Calculated properties

When a gain peak (mostly the antisymmetric C-H stretch of CH3 bonded to C) in the infrared difference spectrum (after less before, reacting groups only, field normal to the surface, 20 cm-1 line width) of the step O-H* + Ru(EtCp)(dmpd) → O-Ru(dmpd)* + EtCpH (dmpd = 2,4-dimethylpentadienyl) on alpha-cristobalite SiO2 (101) surface carrying 4.9 × 10¹⁴ single silanols/cm² (1.6 nm² cell) is calculated with r2SCAN+rVV10 (remark: not checked against measurements; the product may have lower forms), the infrared intensity gained (per cell, as that of one line of the same height) is 5.6 km/mol.